Calculated properties

orthorhombic Pt5Ni(010) [Cmmm, #65], 17.4 Å thin film by DFT (r2SCAN) -> average DOS within approximately ±0.2 eV of the Fermi level 1.294 states/eV per atom, near-E_F spin polarization -26.42 %, highest spin magnetic moment among all atomic sites 1.121 μB
MgZr6Bi2 [P31m], neutral Mg interstitial, 27-atom cell, from the pure elements by hybrid DFT (HSE06) (remark: doubtful: it includes the strain energy of another functional's geometry) -> energy of formation 3.2 eV
monoclinic Pt4CuGa [C2/m, #12] by DFT (PBEsol) -> B_0 243 GPa
orthorhombic LaAuGaAl2(100) [Imm2, #44], 4.3 Å thin film by WC (remark: doubtful: it includes the strain energy of another functional's geometry) -> surface formation energy 1.3 J/m2